First-principles data

Li6SbAs (I41/amd) | an optimally tuned hybrid with spin-orbit coupling | calculated band gap Eg 1.51 eV
B1 SrO | HSEsol | calculated band gap Eg 4.68 eV [observed: band gap = 5.7 eV]
Al2PdS4 (P4_2/mnm, #136) | HSE06 | calculated band gap Eg 2.82 eV
K2BeS2O8 (P-4, #81) | HSE06 | calculated band gap Eg 7.05 eV
ordered Cs0.8Rb0.2Au (P4/m, #83) | DD-r²SCANH with spin-orbit coupling | calculated band gap Eg 1.52 eV
HgRbF4 (I4_1/a, #88) | r2SCAN | calculated band gap Eg 1.01 eV
NaZnP (P4/nmm) | r2SCAN | calculated band gap Eg 1.19 eV
HfO2 (Pca21) | r²SCANh | calculated band gap Eg 5.86 eV [observed: HfO2 (phase not stated): band gap = 5.68 eV (approximate value)]